Computed values

gas-phase reaction ZnH(nPr) → ZnH2 + propene | transition-state theory on ωB97M-V//PBE0-D3(BJ) (remark: not checked against measurements) | log10 of the high-pressure-limit unimolecular rate constant k∞ in s⁻¹ at 200 °C -6.7 | log10 of the high-pressure-limit unimolecular rate constant k∞ in s⁻¹ at 300 °C -3.3 | log10 of the high-pressure-limit unimolecular rate constant k∞ in s⁻¹ at 400 °C -0.8
gas-phase reaction TaCl4(NEtMe) → TaCl4(NHMe) + C2H4 | transition-state theory on PBE0-D3(BJ) (remark: not checked against measurements) | log10 of the high-pressure-limit unimolecular rate constant k∞ in s⁻¹ at 200 °C -15.9 | log10 of the high-pressure-limit unimolecular rate constant k∞ in s⁻¹ at 300 °C -10.6 | log10 of the high-pressure-limit unimolecular rate constant k∞ in s⁻¹ at 400 °C -7.0
the gas-phase reaction ZnH(NEtMe) → ZnH2 + MeN=CHMe | transition-state theory on ωB97M-V//PBE0-D3(BJ) (remark: not checked against measurements) | log10 of the high-pressure-limit unimolecular rate constant k∞ in s⁻¹ at 200 °C -5.0 | log10 of the high-pressure-limit unimolecular rate constant k∞ in s⁻¹ at 300 °C -1.7 | log10 of the high-pressure-limit unimolecular rate constant k∞ in s⁻¹ at 400 °C 0.6
gas-phase reaction MgEt2 → MgHEt + C2H4 | transition-state theory on PBE0-D3(BJ) (remark: not checked against measurements) | log10 of the high-pressure-limit unimolecular rate constant k∞ in s⁻¹ at 200 °C -2.0 | log10 of the high-pressure-limit unimolecular rate constant k∞ in s⁻¹ at 300 °C 0.6 | log10 of the high-pressure-limit unimolecular rate constant k∞ in s⁻¹ at 400 °C 2.5